Computed values

monoclinic ordered Sn$_{2.5}$Ge$_{0.5}$C$_2$ (Cm, #8), neutral missing carbon atom (v$_{\mathrm{C}}$) (site 1 of 4), 30-atom cell, chemical potentials of the pure elements | r2SCAN+rVV10 (remark: doubtful: a reported test of magnetic order or of stability may not show what is said of it) | E$_{form}$: -2.3 eV
orthorhombic TiGeSi (Fdd2, #43), (100) surface plane, 6.1 Å slab | GGA-PBE | electron work function: 4.0 eV
rutile vanadium dioxide, (100) surface plane, 4.5 Å slab | r²SCAN | electron work function: 5.7 eV; vs measured: VO2 (P21/c): work function 4.81 eV
trigonal ordered W$_{0.5}$Mo$_{0.5}$SeTe (P3m1, #156), antimony substituting for tungsten (Sb$_{\mathrm{W}}$), (0001)-oriented, in-plane biaxial strain of +2.25%, 1 of 4 sites doped | GGA-PBE (remark: doubtful: it includes the strain energy of another functional's geometry) | ΔE$_{sub}$: 3.4 eV
tetragonal Y$_2$Sc$_2$InN$_5$ (I4/mmm, #139) | LDA | theoretical E$_g$: 0.2 eV
NiCu5 (C2/m), (100) surface, 11.4 Å film | LDA | electron work function: 4.8 eV
trigonal NbMoS$_2$Se$_2$ (P3m1, #156), neutral oxygen interstitial (O$_{\mathrm{i}}$), -0.8% biaxial strain in the (0001) plane, 24-atom supercell | PBE+D3(BJ) | density of states within about 0.4 eV of the Fermi energy: 0.237 states/eV per atom
orthorhombic ordered Cd$_{0.25}$Mg$_{0.5}$Zn$_{0.25}$S$_{0.5}$Se$_{0.5}$ (Cmm2, #35) | GGA-PBEsol | mean atomic volume: 24 A^3/atom
CuPt-ordered Ga$_{0.5}$Al$_{0.5}$As (R3m, #160), (11$\bar{2}$0) surface plane, 6.0 Å slab | GGA-PBEsol | EA: 5.0 eV
monoclinic NaFeO$_2$ (sodium ferrite) (C2/m, #12), nickel substituting for iron (Ni$_{\mathrm{Fe}}$), 1 in every 8 substituted | r²SCAN (remark: doubtful: the moment doesn't fit the electron count, so bands are partly filled on this k-mesh) | net μ$_{spin}$ per cell: 3.622 μB | maximum local spin moment: 3.979 μB
WMo2Si6 (C222) | r²SCAN | unit-cell edge length a: 4.587 Å | length of lattice vector b: 7.940 Å | lattice parameter c: 6.588 Å
rhombohedral LaY$_3$Zr$_4$O$_{14}$ (R$\bar{3}$m, #166) | PW91 | electron effective mass m*: 0.76 m₀
monoclinic ordered NbMo$_{0.5}$W$_{0.5}$S$_2$Se$_2$ (Pm, #6) | GFN1-xTB (tight binding) | mean atomic volume: 17 A^3/atom
orthorhombic ordered Sc$_{0.625}$Al$_{0.375}$N (Cmm2, #35) | GGA-PBE | theoretical E$_g$: 0.6 eV
monoclinic BiBr$_3$ (bismuth bromide) (C2/m, #12), sheet, N = 2 layers | r2SCAN+D3(BJ) (remark: doubtful) | hole effective mass m$_h$* harmonically averaged over directions: 4.177 m₀
Ag1 Cr2 K2 O8 Rb1 (P-3m1) | MACE-MPA-0 (machine-learned potential) | enthalpy of mixing ΔH$_{mix}$ from the P$\bar{3}$m1 end members K$_3$AgCr$_2$O$_8$ and Rb$_3$AgCr$_2$O$_8$: -2.114 meV atom⁻¹
rhombohedral ordered In$_{0.5}$Ga$_{0.5}$P$_{0.25}$As$_{0.75}$ (R3m, #160), neutral missing gallium atom (v$_{\mathrm{Ga}}$) (next to 3 As and 1 P), 32-site supercell | GGA-PBEsol | average outward breathing displacement of the defect's nearest neighbours: -0.195 Å | largest host-atom relaxation distance: 0.452 Å
tetragonal V$_2$CoNiSi$_2$ (P$\bar{4}$m2, #115) | GGA-PBE | unit-cell edge length a: 3.851 Å | lattice parameter c: 5.451 Å
tetragonal Rb$_4$HCl$_3$ (P4/mmm, #123) | PET-MAD-S 1.6 (machine-learned potential) | mean atomic volume: 35 A^3/atom
M'-yttrium tantalate, neutral hydrogen interstitial (H$_{\mathrm{i}}$), 24-site supercell | r²SCAN | net μ$_{spin}$ per cell: 1 μB | maximum local spin moment: 0.215 μB
Sn7Si (P-43m), C substituting for Si, 1 in 4 | GGA-PBEsol | unit-cell edge length a: 6.329 Å | average nearest-neighbor distance at the 4-coordinate dopant site: 2.277 Å | volumetric strain based on volume per atom: -2.843 %
Hf2Zr2NbN5 (R3m), neutral N vacancy (next to 3 Nb and 3 Zr), 40-atom cell | r²SCAN | density of states within about 0.4 eV of the Fermi energy: 0.326 states/eV per atom
WMo3 (P4/mmm) | GGA-PBEsol | formation energy: 0.0 eV per atom
monoclinic ordered GeS$_{0.5}$Se$_{0.5}$ (P2$_1$/m, #11) | GLLB-SC (remark: doubtful) | hole effective mass m$_h$* harmonically averaged over directions: 0.528 m₀